crystal	case	theory	remark	classical barrier for hole capture at charge state 0 (configuration-coordinate diagram) [eV]	Marcus barrier for hole capture in charge state 0 [eV]
monoclinic hafnium dioxide	aluminum dopant on a hafnium site, total magnetic moment 2 μB for q = +1 and 1 μB for q = 0	r2SCAN	the same atoms are lower as another defect; one charge would lose its carrier to a band; the host also self-traps holes; from an extrapolated curve; such barriers missed their lab check, and real ones can be far lower	0.18	0.18